DFT results

pristine cobalt (0001) substrate, surface Co atom (bonded to 9 Co, and to C of the adsorbate; 0.1 Å above the adsorbate-free surface's top heavy atom; one of 2 alike) beside reacted AlEt3 (split into C4H10Al (on Co) and C2H5 (on Co)), adsorption density 1.19 nm⁻² by PBEsol ΔSCF on r²SCAN+rVV10 geometries (remark: its lab check passed, but had no case like this; other products may be lower; about the mean of a spin-split line) → core-level Co 2p3/2 binding-energy shift (relative to the substrate's own line) -0.13 eV
pristine CoSi₂(111) terminated by a complete Si–Co–Si triple layer, surface Co atom (bonded to 6 Si, and to C of the adsorbate; 0.5 Å below the adsorbate-free surface's top heavy atom) beside reacted CF2 (split into CF (on Co and Si) and F (on Si)), adsorption density 0.91 nm⁻² by r²SCAN ΔSCF on r²SCAN+rVV10 geometries (remark: its lab check passed, but had no case like this; other products may be lower) → core-level Co 2p3/2 binding-energy shift (relative to the substrate's own line) -0.28 eV, initial-state part of the Co 2p3/2 shift (relative to the substrate's own line) -0.05 eV, final-state (screening) part of the Co 2p3/2 shift (relative to the substrate's own line) -0.23 eV